the reaction Zn(C2H5)* + PtF6* → Zn(C2H5)F* + PtF5* on Pt(111) by optB88-vdW//rev-vdW-DF2 (remark: this method puts whole depositions too far uphill) → energy change of the surface reaction, each species adsorbed on its own -0.61 eV
surface reaction CH2NCHCH_ads → CHCHN_ads + CH2_ads on Ni2Al3(10-11), Al termination by optB88-vdW//rev-vdW-DF2 (remark: not checked against measurements) → energy change of the surface reaction, each species adsorbed on its own -0.86 eV
reaction Zr(N(CH3)2)3(Cp)* + H* → Zr(N(CH3)2)2(Cp)* + HN(CH3)2* on Al-terminated D023-ZrAl3(110) by RPBE//rev-vdW-DF2 (remark: this method puts whole depositions too far uphill) → energy change of the surface reaction, each species adsorbed on its own -1.48 eV
surface reaction SiBr2CH3_ads → CH3_ads + SiBr2_ads on Mo5Si3(110), Si termination by RPBE//rev-vdW-DF2 (remark: not checked against measurements) → energy change of the surface reaction, each species adsorbed on its own -0.15 eV
reaction Al(acac)I* → AlI* + acac* on Al/Cu-terminated θ-CuAl2(101), acac: acetylacetonate by RPBE//rev-vdW-DF2 (remark: this method puts whole depositions too far uphill) → energy change of the surface reaction, each species adsorbed on its own 0.06 eV
surface dissociation step CH2CNH* + * → CH2CN* + H* on Co/Si-terminated CoSi2(110) by RPBE//rev-vdW-DF2 (remark: not checked against measurements) → energy change of the surface reaction, each species adsorbed on its own 0.62 eV
*W(CH3)6 → *W(CH2)(CH3)5 + *H over W(110) by RPBE//rev-vdW-DF2 (remark: this method puts whole depositions too far uphill) → energy change of the surface reaction, each species adsorbed on its own -1.92 eV
elementary step H2* → 2H* on Ir(211) with a H precoverage of 9.1 × 10¹⁴ atoms/cm², slab cell with a surface area of 1.09 nm² by RPBE//rev-vdW-DF2 (remark: not checked against measurements) → energy change of the surface reaction, each species adsorbed on its own -0.59 eV